First-principles data

Task: estimate the r²SCAN+rVV10 result for C₁₂H₄N₂S₂ (space group P1̄).
Answer: B/G ratio 2.38, longitudinal sound velocity 3.46 km/s, transverse acoustic velocity 1.80 km/s, average sound speed v_avg 2.01 km/s, Debye characteristic temperature 262 K and minimum lattice thermal conductivity κ_min 0.75 W/(m·K)

Task: estimate the DFT-r2SCAN result for Hf₂PtN (space group Cmcm).
Answer: theoretical SOC-corrected band gap 0.00 eV